Calculated properties

## Sc6Sb3AsSe2 (space group C2/m), (010) surface, 17.7 Å film
DFT (PBEsol) results
surface energy σ: 1.02 J/m^2

## SrMnPdAs₂(100) surface (space group I4̄m2, No. 119), 4.2 Å slab
DFT (PBEsol) results
surface energy σ: 0.90 J/m^2

## La₂PtAl(112̄0) surface (space group R3m, No. 160), 9.1 Å slab
MACE-MPA-0 (machine-learned potential) results
surface energy σ: 0.87 J/m^2

## RuPt₂(001) surface (space group I4/mmm, No. 139), 5.8 Å slab
hybrid DFT (HSE06) results
remark: doubtful: it includes the strain energy of another functional's geometry
surface energy σ: 1.84 J/m^2